Simulation summary

According to DFT-HSE06, a substitutional nitrogen impurity (N_O) in low-density (4.75 g cm⁻³) amorphous InGaZnO$_{4}$ (at an O site originally bonded to Ga at 1.84 Å, Ga at 2.02 Å, In at 2.25 Å, Zn at 2.35 Å) (remark: a learned potential made the glass; not checked against measurements, and a related check on crystals missed; one site in one model) has a reaction energy for filling the oxygen vacancy with ½N$_{2}$ (charge state 0 → -1, Fermi level at the CBM, negative if favorable) of -0.35 eV.
At the DFT (LDA) level, AlN, layered hexagonal, buckling suppressed by constraint, cation-site dopants Mg (16.7%) and Ta (8.33%) (clamped to the wurtzite phase's (0001) plane at -2% biaxial strain, one quasi-random Al36Mg8Ta4N48 cell) (remark: not checked against measurements) shows a unit-cell dimension a of 3.100 Å and a unit-cell dimension along the c axis of 4.483 Å.
According to optB88-vdW//rev-vdW-DF2, Al(N(CH$_{3}$)$_{2}$)Cl$_{2}$* on Al/Ni-terminated NiAl(110) (remark: the same calculation in rev-vdW-DF2 missed its lab check on binding energies) has a ΔG$_{ads}$ (harmonic approximation, 200 °C, 10 Pa) of -0.84 eV, a ΔG$_{ads}$ (harmonic approximation, 300 °C, 10 Pa) of -0.56 eV and a ΔG$_{ads}$ (harmonic approximation, 400 °C, 10 Pa) of -0.28 eV.
At the B2GP-PLYP-D3(BJ)//ωB97X-D3(BJ) level, the gas-phase dissociative ionization e⁻ + SiMe2(NH2) → SiMe2 + NH2⁺ + 2 e⁻ (remark: not checked against measurements) shows a thermochemical reaction threshold ΔE(0 K) of 14.55 eV.
According to DFT-PBEsol, Ca-Ti co-doped wurtzite GaN with 4.17% Ca and 4.17% Ti on the cation sites (stress-free, one quasi-random Ga44Ca2Ti2N48 cell, uniform polarization reversal through the layered hexagonal structure) (remark: not checked against measurements) has a polarisation switching barrier of 398.3 meV per formula unit, an energy difference between the reversed and initial states at fixed dopant positions of 2.5 meV per formula unit and a ferroelectric polarization P$_{s}$ along c, half of the total reversal 2P_s of 131.0 μC cm⁻².
At the PBE0-D3(BJ) level, gaseous Zr(OtBu)4 shows a molecular dipole of 0.11 D, an energy of the highest occupied molecular orbital of -7.36 eV, a theoretical energy difference between the LUMO and the HOMO of 7.01 eV, a ZPVE of 1315.2 kJ mol⁻¹, a S° at T = 298 K of 836 J/(mol K) and a harmonic ν̃ of the most intense IR band of 1068 cm⁻¹.
According to harmonic transition-state theory on optB88-vdW//rev-vdW-DF2, the reaction Co(iPr-amd)2* → Co(CH3CH(CH2)NC(CH3)NCH(CH3)CH3)(iPr-amd)* + H* on Co(0001) (iPr-amd: N,N'-diisopropylacetamidinate) (remark: the same calculation in rev-vdW-DF2 missed its lab check on barriers) has a log10 k$_{f}$(200 °C) in s⁻¹ of 1.1, a log10 k$_{f}$(300 °C) in s⁻¹ of 2.8, a log10 k$_{f}$(400 °C) in s⁻¹ of 4.0, a common logarithm of the rate constant of the back reaction in s⁻¹ per site, at 300 °C and unit coverages of 0.3 and a log10 of the reactive sticking coefficient at 300 °C of 0.0.
According to r2SCAN+rVV10 with HSE06 band edges, Cr in an interstitial position in α-GeSe [Pnma, No. 62] (remark: a lower state may be missing; unreliable, as a larger cell changes the relaxation energy greatly) has a reorganization energy for electron capture by the q = +2 defect of 0.26 eV and an average phonon energy ⟨ħω⟩ for electron trapping at a defect of charge +2 of 15 meV.
According to PBE0-D3(BJ)//ωB97X-D3(BJ), the gas-phase dissociative electron attachment e⁻ + styrene → Ph + C2H3⁻ (remark: not checked against measurements) has a thermochemical reaction threshold ΔE(0 K) of 4.33 eV.
At the B2GP-PLYP-D3(BJ)//ωB97X-D3(BJ) level, gaseous Ta(NMe2)2⁻ (triplet, anion of: bis(dimethylamido)tantalum) (remark: the singlet is spin-contaminated, so the true gap is probably about twice this; spin-contaminated) shows a singlet–triplet splitting ΔE$_{ST}$ (singlet minus triplet, no ZPE) of 0.13 eV.
At the PBE0-D3(BJ) level, the gas-phase reaction Sc(Me-amd)3 → Sc(Me-amd)2 + Me-amd (Me-amd: N,N'-dimethylacetamidinato) (remark: not checked against measurements) shows a BDE_298 of 436.9 kJ mol⁻¹ and a ΔS$_{rxn}$ at 298 K and 1 bar of 204 J/(mol K).
According to r2SCAN+rVV10, the reaction O-H* + O-MoO2Cl* → (O)2MoO2* + HCl (later ligand exchange; following O-H* + MoO2Cl2 → O-MoO2Cl* + HCl; the grafted Mo is bonded to two O of the surface) on hydroxylated monoclinic HfO$_{2}$($\bar{1}$11) surface with terminal and bridging OH densities of 2.3 and 2.3 nm⁻², respectively (1.31 nm² cell) (remark: the saddle may be that of another motion) has a ΔE$_{ZPE}$ of activation of -0.13 eV.
According to optB88-vdW//r2SCAN+rVV10, MoCl5 adsorbed on a full inhibitor layer of 1,2,4-triazole (bound by triazole + OH* → C2H2N3* + H2O; 3.4 per nm²) on a-SiO$_{2}$ with a surface OH coverage of 4.1 per nm² (1.45 nm² cell) (remark: not checked against measurements; one patch of a glass that a learned potential made; the slab has a lower form) has a molecular ΔE$_{ads}$ (negative for binding) of -1.56 eV.
According to ωB97M-V//ωB97X-D3(BJ), the PbF$_{2}$ + F⁻ channel of DEA to gaseous PbF$_{3}$ (remark: not checked against measurements) has a thermochemical reaction threshold ΔE(0 K) of -1.89 eV.
According to RPBE, the Σ17 (530)[001] symmetric tilt boundary in bcc molybdenum containing phosphorus impurities (1.15 solute atoms per nm²) (remark: the same calculation in r2SCAN missed its lab check) has a segregation energy at the most stable site, relative to the most stable site in bulk Mo (negative = bound) of -1.75 eV.
According to r2SCAN+rVV10, thiophene adsorbed on TiN(111), with a full layer of NH in the places of the next N (coverage 1.08 per nm², intact) (remark: an idealized termination) has a deformation energy of the substrate of 0.01 eV, a ΔE$_{def}$ of the adsorbate of 0.00 eV, an interaction energy of the strained adsorbate and surface in the distortion/interaction analysis of -0.43 eV and a ΔE$_{c}$,nl on adsorption (nonlocal dispersion term) of -0.31 eV.